[r2SCAN] Ba2La2NiAs4 (P2_1/m): calculated density = 5.62 g/cm^3, formation energy ΔEcp relative to the most competing phases = 62 meV atom⁻¹, cohesion energy = 4.47 eV atom⁻¹, density of states at the Fermi level = 0.35 per eV per atom
[r2SCAN] Zr7N8 (P-1): bulk modulus B = 234 GPa